cyclo[CCHCHCHCHCHCHCH] on Al-terminated θ-CuAl₂(001) was studied in optB88-vdW//rev-vdW-DF2 (remark: the same calculation in rev-vdW-DF2 missed its lab check), where its E_f (vs. CH₄(g), H₂(g)) equals 8.78 eV. fluorine substituting for oxygen in amorphous indium zinc oxide with In:Zn = 1:2 (EF = EC, relative to ½F₂ and ½O₂, O site bonded in the pristine host to Zn at 1.92, 1.99 and 2.06 Å and In at 2.28 Å) was studied in HSE06 (remark: a learned potential made the glass; not checked against measurements; one site in one model; includes a lasting rearrangement of the glass), where its E_form, charge state +1 equals -1.38 eV. V_O near the orthorhombic Hf₀.₅Zr₀.₅O₂(100)/amorphous SiO₂ interface (3.0 Å into the orthorhombic Hf0.5Zr0.5O2 from interface 2, at a site bonded to 2 Hf + 1 Zr, Fermi level at the VBM of orthorhombic Hf0.5Zr0.5O2, against O2 molecules) was studied in HISS (remark: one site in one model; not converged with the cell's size; not checked against measurements), where its E_form(q = 0) equals 6.55 eV. SiHI2 adsorbed on Ni/Si-terminated NiSi(010) (axes b < a < c) was studied in optB88-vdW//rev-vdW-DF2 (remark: the same calculation in rev-vdW-DF2 missed its lab check; a bond is so stretched that an adsorbate may be little more than its pieces; some starts fell apart, so it may be short-lived), where its ΔE_form with HI, SiH₄ and H₂ gases as the energy reference equals -2.86 eV.